Simulation summary

When the SrSnP(100) surface [P4/nmm] (terminated by half a plane of SrSnP over SrSnP) is calculated with r²SCAN+rVV10, the Δz of surface Sr (positive away from the slab center) is -0.16 angstrom, the Δz of surface Sn (positive away from the slab center) is -0.22 angstrom and the Δz of surface P (positive away from the slab center) is -0.04 angstrom.
When the (110) surface of CrP4 [C2/c] (ending in half a plane of P over P) is calculated with r²SCAN, the Δz of surface P (positive away from the slab center) is -0.56 angstrom.
We ran r²SCAN on the (111) surface of Ba2CaRuO6 [Fm-3m] (ending in half a plane of Ca over Ba) and found that its Δz of surface Ca (positive away from the slab center) is -0.18 angstrom.
When the (001) surface of BaMgIn11 [C2/m] (ending in half a plane of BaIn2 over 2 In) is calculated with r²SCAN, the Δz of surface Ba (positive away from the slab center) is -0.79 angstrom and the Δz of surface In (positive away from the slab center) is -0.24 angstrom.
We ran r²SCAN on the (100) surface of Li3PS4 [Pmn21] (ending in Li over S) and found that its Δz of surface Li (positive away from the slab center) is -0.19 angstrom.
We ran r²SCAN on the TaCo₄Ga₃(001) surface [I4/mmm] (terminated by half a plane of Ga over 2 Co) and found that its Δz of surface Ga (positive away from the slab center) is -0.21 angstrom.
When the BaGe₂F₆(11-1) surface [C2/c] (terminated by F over Ge (out of GeF), F (out of GeF), F and Ge) is calculated with r²SCAN, the Δz of surface F (positive away from the slab center) is -1.40 angstrom.
When the Sc₃IrZn₃Ge₂(10-10) surface [P-62m] (terminated by Sc over Ge) is calculated with r²SCAN, the Δz of surface Sc (positive away from the slab center) is -0.17 angstrom.
We ran r²SCAN on the Pr₂AlGe₆(110) surface [C2/m] (terminated by 2 Ge over Ge) and found that its Δz of surface Ge (positive away from the slab center) is -0.17 angstrom.
When the (100) surface of ScAu3 [Pmmn] (ending in ScAu3 over ScAu3) is calculated with r²SCAN, the Δz of surface Sc (positive away from the slab center) is -0.13 angstrom and the Δz of surface Au (positive away from the slab center) is 0.03 angstrom.
When the (01-12) surface of Sc3C [R-3m] (ending in Sc over ScC) is calculated with r²SCAN, the Δz of surface Sc (positive away from the slab center) is -0.18 angstrom.
When the Magnéli phase V₅O₉(10-1) surface (terminated by O over O, O, O, 2 V and O) is calculated with r²SCAN, the Δz of surface O (positive away from the slab center) is 0.00 angstrom.
We ran r²SCAN on the LiErSe₂(10-17) surface [R-3m] (terminated by half a plane of Li over Se) and found that its Δz of surface Li (positive away from the slab center) is -0.43 angstrom.
When the (001) surface of Tl₃PS₄ (thallium tetrathiophosphate) [Pnma] (terminated by S over 2 Tl) is calculated with r²SCAN+rVV10, the Δz of surface S (positive away from the slab center) is 0.06 angstrom.
We ran r²SCAN on the (40-1) surface of NiV2S4 [C2/m] (ending in S over V) and found that its Δz of surface S (positive away from the slab center) is 0.01 angstrom.
When the (10-10) surface of SrGe4O9 [P321] (ending in GeO (out of GeO2) over O (out of GeO2) and O) is calculated with r²SCAN, the Δz of surface Ge (positive away from the slab center) is -0.68 angstrom and the Δz of surface O (positive away from the slab center) is -0.59 angstrom.